Simulation summary

thermal ALD of Al3Sc on Al/Sc-terminated Al3Sc(111) from ScBr3, then Al(C2H5)3, doses: 10 Pa for 2 s then 100 Pa for 10 s, with 5 s purges by a mean-field microkinetic model on r2SCAN+rVV10//rev-vdW-DF2 (worse than guessing on published processes) (remark: this model missed its lab check; the cycles deposit an excess of the co-reactant's metal, with solid C favoured) => net Sc atom uptake per ALD cycle at 200 °C 0.035 atoms/nm²